Calculated properties

crystal  space group  system  theory  remark  result
cubic Ba2AuCu  Fm-3m  lattice parameters set to Ca2AuCu values  AM05  without LO-TO splitting  maximum zone-center phonon frequency (no LO-TO splitting) 141 cm-1
monoclinic Ag6AsPS8  Pm  -  HSE06  -  formation energy -0.23 eV atom⁻¹
CaAuSb  P63mc  -  LDA  -  elastic stiffness constant C33 87.36 GPa; elastic stiffness constant C44 44.17 GPa; Poisson's ratio (Hill) 0.287; longitudinal wave speed cL in a polycrystal 3.756 km s⁻¹; polycrystalline transverse sound velocity 2.051 km s⁻¹; θD from elastic constants 239.8 K
rhombohedral Ga5P4Sb  R3m  -  r2SCAN+rVV10  doubtful: the gap is so narrow that the bands may be inverted  electron effective mass m* 0.20 m_0